Calculations on Zr2SnPtS8 [C2/m] with GFN1-xTB (tight binding) (remark: doubtful: it relaxed to a cell whose proportions differ from the given one's by over 8%) yield a hole effective mass (harmonic mean over directions) of 0.962 m_0. Calculations on GeN2OSi [No. 8] with PBE yield a computed band gap of 3.64 eV.